Task: estimate the r²SCAN result for IrLaP (space group P2_13).
Answer: density 9.58 g cm⁻³, cohesive energy Ec 6.17 eV/atom and density of states at the Fermi level 0.43 per eV per atom

Q: What does r²SCAN give for Hf2InN (space group P63/mmc)?
A: The density is 12.05 g cm⁻³, the cohesive energy Ec is 6.11 eV/atom and the density of states at the Fermi level is 0.362 per eV per atom.

Task: estimate the rev-vdW-DF2 result for Li3CuO2 (space group Pn-3m).
Answer: density 3.52 g cm⁻³

Task: estimate the r²SCAN result for PtSmSi3 (space group I4mm).
Answer: density 8.09 g cm⁻³, formation energy with respect to competing phases 57 meV/atom and density of states at the Fermi level 0.29 per eV per atom